DFT results

According to r2SCAN+rVV10, the band of the torsion of OH bonded to Si (mixed with the C-O stretch of O bonded to Al and C; Al-O stretch of O bonded to Al and C; the higher in wavenumber of 2 such; one mode per cell) at the reacting site after the step O-SiMe3* + AlMe2(OiPr) → O-AlMe(OiPr)* + SiMe4 (earlier: SiMe3(NMe2) binds at O-H and loses NMe2 as HNMe2) on (101)-oriented alpha-cristobalite SiO2 with 4.9 Q3 Si-OH surface sites per nm² (lateral cell size 1.6 nm²) (remark: not checked against measurements; the product may have lower forms) has a per-cell infrared absorption intensity for light polarized normal to the surface of 85 km/mol.